compound	method	energy per unit interface area [J m-2]
RhSi contact to Si(111), with interfacial Be	DFT-r2SCAN	0.91
Zr₂Ag contact to Si(111)	DFT-r2SCAN	-1.53
VPd₃ contact to GaSb(100)	DFT-r2SCAN	-0.12
Eu contact to In₂AsP(110)	DFT-r2SCAN	-3.33
Ta₂Si contact to Si(111), with interfacial Er	DFT-r2SCAN	0.80
Ca contact to AlP(110)	DFT-r2SCAN	-1.96
TiB2 on 4H-SiC(000-1)	DFT-r2SCAN	1.42
VSi2 on Si(001), with segregated Ir	DFT-r2SCAN	1.23
PdGa5 on Si(001)	DFT-r2SCAN	0.65
MoSi₂ contact to c-BN(110)	DFT-r2SCAN	4.57
PtIn₂ contact to β-Ga₂O₃(2̄01)	DFT-r2SCAN	1.20
Y contact to AlN(101̄0)	DFT-r2SCAN	0.91